Computed values

[r2SCAN] AlN (aluminium nitride), carbon-for-nitrogen substitution neighboring a silicon-for-aluminum substitution (C_N–Si_Al), q = +1, point group Cs: d(C–Si) at the defect = 1.823 angstrom, average distance between the defect Si atom and 3 neighboring N atoms = 1.784 angstrom, total spin moment m_spin = 1 μ_B